Calculations on the reaction SiH(CH3)3* → Si(CH3)3* + H* on Mo(110) precovered with 10.7 F per nm² (1.12 nm² cell) with optB88-vdW//rev-vdW-DF2 (remark: the same calculation in rev-vdW-DF2 missed its lab check on clean surfaces' barriers; the layer rearranges into a higher form than its reference, and a lower one may exist; the layer has a lower arrangement that the search missed) yield an activation barrier from the adsorbed reactant of 0.27 eV. Calculations on the reaction HCOOH* → HCO* + OH* on Rh(111) precovered with 1.3 hfac per nm² (1.57 nm² cell, hfac: hexafluoroacetylacetonate) with RPBE//rev-vdW-DF2 (remark: the barrier may be too high, as the path starts above the reactants' lowest state) yield an activation barrier from the adsorbed reactant of 0.82 eV and a reverse activation barrier from the separately adsorbed products of 0.56 eV. Calculations on the reaction (CH3)3CNH2* → CH3C(CH2)(CH3)NH2* + H* on Ir(111) precovered with 2.9 CH2CHCH2 per nm² (1.03 nm² cell) with r2SCAN+rVV10//rev-vdW-DF2 (remark: the same calculation in rev-vdW-DF2 missed its lab check on clean surfaces' barriers) yield an activation barrier from the adsorbed reactant of 0.66 eV and an energy of the transition state less that on the clean surface, both relative to the gas of 0.61 eV. Calculations on the reaction Ru(C6H6)(chd)* → Ru(C6H6)* + chd* on Ru(10-15) precovered with 5.9 NH per nm² (1.69 nm² cell, chd: 1,3-cyclohexadiene) with r2SCAN+rVV10//rev-vdW-DF2 (remark: the same calculation in rev-vdW-DF2 missed its lab check on clean surfaces' barriers; the layer rearranges into a higher form than its reference, and a lower one may exist; the barrier may be far too high, as the path may not begin at the reactant's lowest pose; the search may have missed a lower arrangement of the layer; DFT didn't follow the whole path) yield an activation barrier from the adsorbed reactant of 0.92 eV.